First-principles data

* HfNiGe (P63mc), (11-20) surface, 8.1 Å film: DFT-r2SCAN γ<sub>surf</sub> 2.30 J/m²
* Sc2S3 (Fddd), (010) surface, 10.3 Å film: HISS (remark: doubtful: it includes the strain energy of another functional's geometry) γ<sub>surf</sub> 0.55 J/m²